Simulation summary

## ordered Ga0.5Al0.5O (R-3m), under uniaxial strain of +2.4% in the [1-100] direction, other dimensions fixed
HSE06 hybrid DFT results
remark: doubtful
computed smallest direct gap: 0.952 eV

## HgIn4As4S (R3m)
HISS results
computed smallest direct gap: 0.718 eV
hole mass (harmonic mean over directions): 0.120 m_e

## Ba2MgSb2 (Cmc21), on the lattice of Ba2MgBi2
HSE06 hybrid DFT results
computed smallest direct gap: 1.479 eV

## vacancy-ordered double perovskite Cs2SnBr6 (Fm-3m)
HSE06 hybrid DFT results
computed smallest direct gap: 2.521 eV

## calcite-type GaBO3 (R-3c), +1.6% uniaxial strain along [0001]
DFT (PBEsol) results
computed smallest direct gap: 4.045 eV

## In4Ga3P3As4 (R3m)
HSE06 hybrid DFT results
computed smallest direct gap: 0.659 eV

## CdInAlTe4 (I-4), on the lattice of ZnInAlTe4
DD-RSH-CAM results
computed smallest direct gap: 2.263 eV

## In2AlP2As (P3m1), biaxially strained by -1.5% in the (0001) plane
HSE06 hybrid DFT results
computed smallest direct gap: 1.875 eV